Compound	Space group	Case	Method	Remark	Length of lattice vector a [angstrom]	Cell length c [angstrom]	Average nearest-neighbor distance at the doped site [angstrom]	Relative change in mean atomic volume [%]
Ba2SrRuO6	R-3	N substituting for O, 1 in 24	r2SCAN	not the ground state	6.095	14.60	1.689	0.366